First-principles data

According to one-shot HSE06 on r2SCAN+rVV10 orbitals and geometries, a free-standing (010) slab of monoclinic (P21/c) ZrO2 with 6 cation layers (in-plane cell optimized, areas taken as A_0 (as cut), no surface passivation) (remark: not checked against measurements; the k-mesh can miss a band edge) has a χ (bulk CBM, two-surface average) of 3.48 eV.
According to HSE06 on r2SCAN geometries, Bi-doped Si3Ge (P-4m2, 6.25% of Ge sites substituted, 7.5×10²⁰ cm⁻³) (ordered alloy, periodically repeated neutral dopants, lattice constants fixed at the undoped r2SCAN values, no SOC) (remark: not checked against measurements) has a Fermi energy referenced to the CBM (RBA, dopant-free host, same electron density) of 0.404 eV and a g(E_F) of the undoped host in the rigid-band model at equal electron concentration of 4.1e+21 per eV per cm³.